Computed values

GGA-PBEsol gives Pt3AgCu2Al2 (space group Pmmm) a formation energy per atom of -0.55 eV atom⁻¹.
GW (G₀W₀@r2SCAN) predicts that InAl4Sb5 (space group Imm2) has a calculated minimum direct band gap of 1.747 eV.
GW (G₀W₀@PBEsol) gives RuPt (space group P4/mmm) a calculated VBM–CBM gap of 0.00 eV.
PET-OMat-S (machine-learned potential) predicts that TiCoNi2Ge2 (space group P4mm, #99) has a G_Hill of 39.30 GPa, a Young's modulus E in the Hill approximation of 107.9 GPa, an elastic stiffness coefficient c11 of 173.1 GPa, an elastic stiffness coefficient c12 of 124.9 GPa, an elastic stiffness coefficient c13 of 111.0 GPa and an elastic stiffness coefficient c33 of 240.1 GPa.
GGA-PBEsol gives ordered Hf0.75Ti0.25P (space group P2/c, #13) a formation energy per atom of -1.26 eV atom⁻¹.
GGA-PBEsol predicts that CaLi2SiTe4 (space group I-42m, #121) has an incompressibility of 29 GPa.
rMGGAC predicts that Ca2MnI6 (space group P-31m) (at 1 GPa) has a net spin moment of 0.56 Bohr magnetons per atom.
HSE gives ordered Hg0.75Zn0.25Te (space group Amm2, #38) a calculated minimum direct band gap of 0.368 eV.
r²SCAN predicts that Ti4AuAsP2 (space group P-6m2, #187) has a calculated VBM–CBM gap of 0.00 eV.
HSE06+D3 predicts that CSe2 (space group P4_2/mnm, #136) has a calculated VBM–CBM gap of 3.23 eV.
GGA-PBEsol gives Ir2RhAl4 (space group R-3m) a N(E) within ~0.2 eV of E_F of 0.422 states/eV per atom, a G_Hill of 81.08 GPa, a Young's modulus E in the Hill approximation of 212.8 GPa, an elastic stiffness coefficient c11 of 319.9 GPa, an elastic stiffness coefficient c12 of 131.7 GPa and an elastic stiffness coefficient c13 of 128.2 GPa.
GGA-PBEsol gives Th2ZrO6 (space group P-3m1, #164) an elastic stiffness coefficient c33 of 312.4 GPa, an elastic stiffness coefficient c44 of 122.1 GPa, a Hill-averaged Poisson ratio of 0.302, a longitudinal sound speed in the polycrystalline material of 6.106 km s⁻¹, a transverse acoustic velocity v_T in polycrystalline form of 3.251 km s⁻¹ and a θ_D from the mean sound velocity of 457.8 K.